Relaxed structures from a DFT study of an O vacancy near the interface of Al2O3 on Ga-terminated GaAs(001)

They can include metastable forms and reference structures, such as a clean host or a free molecule. Learned potentials proposed many of the starting structures, and made any amorphous part.

A periodic cell (Al112As96Ga112H4O189, charge +1, net moment 1 μB), relaxed in HSE06:
513
Lattice="11.3358 11.3358 0 -11.3358 11.3358 0 -0.0466 0.1965 31.2178" pbc="T T T"
Ga 8.661 8.71 0.15
Ga -2.668 8.699 0.161
Ga -8.771 8.841 0.226
Ga 2.58 8.814 0.211
O 1.728 15.457 0.23
Ga -11.217 11.283 0.284
Ga 0.135 11.25 0.316
Ga -3.153 14.087 0.27
Ga 8.157 14.101 0.258
Ga 5.788 16.848 0.319
Ga -5.611 16.814 0.361
Ga -6.054 11.816 0.461
Ga 5.251 11.836 0.49
Ga 2.965 3.034 0.82
Ga 2.847 14.272 0.969
As -1.524 4.322 1.374
As 7.042 7.273 1.449
As -1.517 15.642 1.388
As 1.269 7.153 1.473
As -4.284 7.286 1.478
As 1.246 18.51 1.465
As -7.245 10.093 1.686
As -1.437 10.053 1.742
As 4.09 10.07 1.689
As 9.892 10.082 1.725
As 1.363 1.49 1.764
As 1.333 12.689 1.906
As -4.366 12.797 1.873
As 6.952 12.826 1.877
As 4.359 15.799 1.958
As 4.388 4.437 2.064
Ga -2.88 5.774 2.913
Ga -2.888 17.095 2.897
Ga -0.117 3.002 2.982
Ga -5.739 8.638 2.992
Ga 5.608 8.624 2.978
Ga -0.119 14.317 2.991
Ga 2.681 17.208 3.028
Ga -0.044 19.899 3.043
Ga 2.689 5.866 3.065
Ga -0.032 8.534 3.052
Ga -2.881 11.383 3.191
Ga 8.443 11.401 3.18
Ga -8.572 11.459 3.208
Ga 2.78 11.364 3.286
Ga 5.689 14.325 3.333
Ga -5.601 14.28 3.375
As -1.488 7.141 4.447
As 1.322 15.707 4.443
As -1.495 18.483 4.426
As -1.486 1.584 4.485
As 1.318 4.372 4.461
As -7.183 7.259 4.451
As 4.169 7.255 4.46
As -4.341 9.975 4.528
As 6.996 9.974 4.515
As -1.493 12.912 4.503
As 1.327 21.337 4.522
As -4.204 4.46 4.561
As 1.324 9.937 4.577
As -7.142 12.859 4.619
As 4.197 12.86 4.608
As -4.181 15.788 4.576
Ga -0.076 0.126 5.899
Ga 2.736 2.974 5.941
Ga -5.752 5.833 5.885
Ga -0.073 5.771 5.914
Ga 5.594 5.821 5.887
Ga -8.561 8.638 5.94
Ga -2.894 8.555 5.906
Ga 8.441 8.555 5.898
Ga -0.078 11.45 5.903
Ga 2.728 14.302 5.928
Ga -0.076 17.109 5.892
Ga -2.857 2.977 5.96
Ga 2.789 8.599 5.974
Ga -5.716 11.424 5.982
Ga 5.625 11.428 5.97
Ga -2.85 14.305 5.981
As 4.191 4.394 7.321
As -1.488 10.019 7.313
As 9.851 10.018 7.303
As 1.333 12.855 7.347
As 7.045 12.877 7.347
As 4.184 15.722 7.308
As 1.344 18.533 7.322
As 1.339 1.523 7.351
As -1.454 4.368 7.38
As -4.33 7.193 7.357
As 1.352 7.18 7.352
As 7.005 7.193 7.356
As -7.153 10.03 7.382
As 4.193 10.025 7.377
As -4.301 12.884 7.359
As -1.45 15.711 7.381
Ga -2.881 11.442 8.744
Ga 8.461 11.437 8.74
Ga 5.594 14.294 8.74
Ga 2.769 17.124 8.736
Ga -0.065 2.933 8.784
Ga -2.906 5.769 8.771
Ga 2.788 5.793 8.764
Ga -5.733 8.616 8.782
Ga -0.058 8.627 8.757
Ga 5.611 8.62 8.789
Ga 2.762 11.439 8.769
Ga -8.568 11.456 8.788
Ga -5.741 14.305 8.759
Ga -0.072 14.265 8.782
Ga -2.914 17.103 8.773
Ga -0.064 19.958 8.753
As 1.355 15.699 10.144
As 1.372 4.362 10.151
As -1.486 7.21 10.164
As 4.171 7.228 10.208
As 1.351 10.031 10.22
As 7.051 10.042 10.171
As -4.306 10.055 10.161
As -1.493 12.843 10.204
As 9.86 12.831 10.194
As -7.144 12.887 10.19
As 4.193 12.855 10.157
As -4.333 15.703 10.217
As 7.02 15.68 10.193
As -1.503 18.544 10.169
As 4.181 18.527 10.182
As 1.366 21.351 10.207
Ga -0.03 5.794 11.542
Ga 2.738 14.254 11.536
Ga -0.073 17.111 11.545
Ga -0.039 0.109 11.626
Ga 2.759 2.969 11.591
Ga 5.604 5.837 11.621
Ga -2.914 8.626 11.568
Ga 8.437 8.626 11.613
Ga -5.702 11.468 11.591
Ga -0.064 11.453 11.644
Ga 5.641 11.459 11.575
Ga -2.946 14.228 11.625
Ga 8.417 14.224 11.609
Ga 5.603 17.119 11.593
Ga 2.78 19.919 11.641
Ga 2.768 8.63 11.678
As -1.42 4.33 12.911
As 4.165 15.638 12.922
As -1.488 15.679 12.948
As 1.388 1.542 13.03
As 4.124 4.445 12.988
As -4.325 7.238 13.002
As -7.075 10.028 13.001
As -1.519 10.016 13.025
As 4.251 10.085 13.035
As 1.348 12.91 13.044
As 1.336 18.459 13.02
As -1.427 21.319 13.033
As 1.318 7.172 13.063
As 6.973 7.292 13.067
As 7.012 12.82 13.083
As -4.37 12.855 13.122
Ga -2.838 5.757 14.24
Ga -2.896 17.117 14.301
Ga -0.016 3.014 14.419
Ga -0.137 8.587 14.45
Ga 8.484 11.36 14.449
Ga -8.458 11.471 14.39
Ga 2.877 11.557 14.414
Ga 5.501 14.271 14.417
Ga -5.875 14.368 14.417
Ga 2.723 16.938 14.367
Ga 2.778 5.817 14.525
Ga -5.723 8.629 14.511
Ga -2.937 11.351 14.502
Ga -0.106 14.335 14.452
Ga -0.004 19.916 14.478
Ga 5.588 8.725 14.598
As -4.29 4.399 15.588
As 1.404 10.081 15.655
As -4.466 15.9 15.687
As 4.153 18.359 15.689
As -1.385 1.491 15.764
As -9.712 9.924 15.773
As -1.556 12.89 15.84
As -1.459 18.391 15.811
As -1.521 7.031 15.858
As -7.24 12.971 15.917
As 1.399 4.328 15.964
As 4 7.403 15.982
As 4.131 12.971 16.022
As 1.331 15.642 15.967
As -4.26 9.941 16.078
As 7.192 10.005 16.056
Ga 8.309 14.196 16.897
Ga -3.251 14.274 16.934
Ga -11.076 11.497 16.979
Ga 0.123 11.575 17.01
Ga -5.655 5.746 17.064
Ga 5.644 6.11 17.199
Ga -5.609 11.691 17.176
Ga 5.892 11.729 17.211
Ga 0.171 5.944 17.345
Ga 2.793 19.551 17.286
Ga -3.171 8.002 17.38
Ga 0.138 17.319 17.364
Ga -2.927 19.487 17.387
Ga 2.397 8.773 17.494
Ga 2.427 2.652 17.552
Ga 2.372 14.048 17.601
O 0.846 7.693 17.893
O -4.447 13.087 17.893
O 7.058 13.105 17.892
O 1.039 18.965 17.872
O -4.741 7.168 17.974
O 6.792 7.429 18
H 5.002 16.027 18.018
O 1.291 12.542 18.178
O -10.032 12.567 18.198
H 5.094 5.282 18.41
O -0.116 10.362 18.447
O -0.256 21.823 18.433
O -2.524 3.655 18.458
O -2.748 15.019 18.524
O -7.203 8.336 18.597
O -6.691 11.094 18.568
O 4.916 11.147 18.7
Al -0.291 8.662 18.842
O -1.675 19.415 18.816
O 2.979 3.725 18.948
O 0.023 5.043 18.948
O -1.947 7.974 18.903
O -0.12 16.35 18.924
Al 0.151 20.158 18.902
O 2.798 15.206 19.002
O 4.387 8.058 19.051
O 2.451 9.961 19.066
O -9.415 9.88 19.479
Al 1.18 11.249 19.529
Al -3.86 13.664 19.518
Al 7.617 13.754 19.505
Al -5.563 7.574 19.594
Al -10.359 11.391 19.621
Al -1.228 3.863 19.709
Al 6.126 7.672 19.71
Al -1.33 15.094 19.669
Al -7.717 9.538 19.787
Al 4.138 9.752 19.798
Al -6.127 11.784 20.019
Al 5.282 12.142 20.094
O -5.04 15.051 20.13
O 6.463 15.089 20.06
Al 4.389 15.381 20.052
Al 1.334 16.024 20.132
Al 1.494 4.708 20.186
O 2.04 6.549 20.236
O -2.21 13.471 20.206
Al -7.019 14.966 20.188
O 4.871 17.315 20.165
O -4.435 11.932 20.266
O 6.987 12.087 20.329
O 0.325 14.416 20.322
O 1.815 17.873 20.318
O -3.707 18.164 20.323
O -2.155 2.321 20.358
O 0.388 3.179 20.431
O -4.011 6.832 20.406
Al 3.637 7.177 20.475
O -5.192 9.203 20.471
O 6.124 9.319 20.506
Al -2.199 19.054 20.52
Al -2.481 7.625 20.638
O 0.065 8.528 20.596
O 4.384 13.578 20.642
O -6.933 13.246 20.661
O -0.096 19.855 20.675
Al -4.033 5.131 20.831
O 5.182 6.383 20.843
O -0.38 11.205 20.802
O 10.868 11.279 20.822
Al -4 16.46 20.766
O -2.208 4.927 20.869
O -2.243 16.048 20.909
O 1.908 12.178 20.967
Al 3.42 17.882 21.047
O -7.472 8.278 21.106
O -2.537 9.327 21.123
O -7.154 10.76 21.096
O -9.522 12.258 21.07
O 8.754 9.332 21.155
Al -3.963 10.412 21.219
O 4.362 11.075 21.179
O 3.091 4.402 21.253
O 3.656 8.712 21.304
Al 7.367 10.498 21.261
Al -1.578 12.375 21.332
O 3.088 15.952 21.276
Al 0.806 7.085 21.431
Al 9.745 12.478 21.424
Al 0.531 18.311 21.488
Al -0.864 9.715 21.612
O 0.41 5.359 21.669
Al -7.931 12.255 21.741
Al 0.906 13.474 21.652
O 0.331 16.506 21.706
Al -0.939 21.141 21.655
Al 0.93 2.267 21.801
Al 3.428 12.536 21.813
O -1.496 7.139 22.117
O -1.397 18.355 22.063
Al -6.298 9.176 22.182
O -2.786 11.553 22.215
O 8.584 11.556 22.269
Al -1.275 5.301 22.405
Al 4.967 9.355 22.36
Al -1.334 16.496 22.427
O -4.571 5.149 22.524
O -4.447 16.523 22.474
O -0.575 13.138 22.597
O -0.562 1.837 22.685
Al 5.328 6.197 22.722
O -4.882 10.282 22.824
O 2.176 14.03 22.788
O 6.47 10.339 22.887
O 3.532 17.819 22.922
O 2.068 2.885 22.972
O 3.455 6.51 22.98
O -5.294 7.81 23.028
O 5.995 7.881 23.044
Al 2.983 15.772 23.038
Al 2.932 4.646 23.055
O 1.075 7.724 23.061
O 1.039 18.946 23.065
O -2.281 3.862 23.333
Al -5.943 6.124 23.332
O -4.687 13.432 23.257
O 6.695 13.422 23.294
O -0.584 9.674 23.352
O -7.347 12.052 23.369
O -2.308 15.125 23.368
O -6.646 15.818 23.448
O -0.567 21.016 23.367
O -7.636 9.323 23.539
O 3.987 12.176 23.469
Al -4.093 15.114 23.474
Al 7.265 15.105 23.533
O 4.635 15.673 23.626
O 3.731 9.401 23.741
Al -3.669 11.623 23.749
Al -0.661 7.62 23.834
Al 7.681 11.673 23.801
Al 2.642 19.183 23.809
Al 2.684 7.855 23.867
Al -0.691 18.876 23.874
O -0.634 5.825 24.036
Al -1.488 13.719 24.003
Al -1.469 2.477 24.063
Al -4.2 8.792 24.095
Al 7.131 8.844 24.096
O -0.714 17.088 24.062
Al -6.018 12.822 24.201
O -9.802 11.997 24.31
O 1.471 12.019 24.275
Al 5.344 12.929 24.296
Al -8.27 10.813 24.421
Al 0.366 10.66 24.506
Al 3.058 10.902 24.512
Al 0.399 21.998 24.506
O -3.103 10.134 24.552
O 8.261 10.159 24.575
Al 1.532 13.879 24.61
O 2.031 15.715 24.555
Al 1.578 2.668 24.693
O -2.579 7.774 24.715
O -2.55 19.113 24.68
O 2.158 4.483 24.76
O -2.587 12.672 24.832
O 8.781 12.728 24.875
O -0.154 3.112 25.017
O -0.19 14.362 24.973
O 1.77 20.974 25.015
O -6.036 6.253 25.082
O 1.739 9.738 25.109
O -4.585 15.566 25.108
O -4.921 11.79 25.192
O 6.442 11.825 25.24
O 6.828 15.538 25.167
Al -6.348 15.613 25.154
Al -0.417 4.838 25.428
O -6.783 13.899 25.358
Al 5.014 15.767 25.419
Al -0.526 16.071 25.438
Al -1.863 9.357 25.512
O 4.698 13.971 25.53
O 2.316 18.467 25.488
Al -1.835 20.684 25.502
O 2.324 7.201 25.584
O -0.327 8.178 25.586
O -5.232 8.91 25.616
O 6.104 8.976 25.615
O -0.314 19.472 25.592
O -0.771 10.783 25.831
O -7.333 11.325 25.878
O -0.719 22.084 25.851
O 3.996 11.424 25.959
Al 2.215 16.74 26.018
Al 5.733 7.3 26.162
Al 1.332 19.759 26.233
O -1.939 5.137 26.327
O 4.15 5.184 26.322
Al 2.356 5.497 26.316
Al -5.489 7.297 26.349
Al 1.317 8.48 26.277
O 2.036 2.277 26.426
Al -5.68 10.473 26.361
Al 5.644 10.528 26.389
Al -3.55 12.453 26.407
Al 7.791 12.487 26.443
O 2.019 13.628 26.38
O -2.011 16.424 26.352
Al -2.384 7.085 26.513
Al -7.655 12.962 26.547
Al -2.473 18.407 26.495
Al 3.7 13.088 26.618
O 3.74 16.17 26.64
Al -3.723 4.565 26.722
Al -3.806 15.876 26.692
O 0.593 16.517 26.736
O -4.117 17.787 26.678
O 0.594 5.235 26.805
O -4.003 6.488 26.844
O -3.437 14.094 27.002
O -2.476 8.904 27.108
O 7.924 14.115 27.054
O -2.489 20.216 27.085
O -6.737 7.216 27.58
O 4.684 7.307 27.591
Al -0.815 11.085 27.558
Al 10.515 11.057 27.573
O -4.657 11.457 27.59
O 6.658 11.52 27.639
Al 0.836 2.262 27.787
O 2.085 9.037 27.795
O -6.517 9.813 27.834
O -2.282 12.016 27.811
O 9.059 12.001 27.817
Al 0.838 13.64 27.768
O -5.273 15.781 27.834
O 6.032 15.855 27.789
O 2.076 20.332 27.753
O 4.819 9.879 27.869
O -0.669 3.139 28.021
O -1.403 6.916 28.011
O -10.657 11.862 28.039
O 0.676 11.897 28.024
O -0.7 14.484 27.991
O -1.509 18.208 28.003
Al -0.932 5.179 28.079
Al 4.59 5.572 28.105
O -6.979 12.981 28.147
Al -1.012 16.48 28.119
O 4.334 13.052 28.236
Al 4.481 16.856 28.248
O 2.793 5.383 28.263
Al -2.331 2.663 28.444
Al -7.604 8.516 28.386
Al 3.755 8.572 28.394
Al -2.362 13.976 28.416
O -0.336 9.699 28.507
O -0.345 20.997 28.512
O -2.724 4.519 28.734
Al -1.686 8.549 28.763
Al -6.502 11.288 28.751
Al 4.843 11.364 28.768
O -2.753 15.807 28.787
Al -1.712 19.86 28.752
Al -9.921 10.331 28.91
Al 1.416 10.372 28.917
O 1.875 2.844 29.09
O 1.831 14.179 29.119
O 2.989 16.732 29.078
Al -3.645 11.443 29.207
Al 7.685 11.463 29.225
Al -4.404 4.868 29.273
O -8.312 11.292 29.261
O 3.02 11.307 29.298
Al -4.447 16.106 29.334
Al 1.77 4.66 29.491
Al -8.181 13.049 29.483
Al 3.112 13.066 29.539
O 0.114 5.331 29.578
O 0.061 16.683 29.572
O 5.473 5.841 29.742
O -5.688 6.017 29.725
O -2.914 9.837 29.716
O 8.403 9.841 29.707
Al 1.682 15.923 29.77
O -3.078 13.183 29.877
O 8.286 13.193 29.889
O 3.502 8.386 30.065
O -7.833 8.496 30.062
O -5.326 11.437 30.059
O 6.005 11.476 30.097
H -0.607 0.953 30.359
H -0.571 12.288 30.4
O -1.541 7.731 30.472
O -1.564 19.064 30.466
O 1.18 10.141 30.699
O 1.174 21.504 30.695
O 6.913 15.589 30.917
O -7.343 13.326 30.984
O -4.428 15.586 30.993
O 2.337 4.626 31.076
Ga -0.461 6.279 31.119
O 3.92 13.329 31.058
Ga -0.489 17.604 31.131
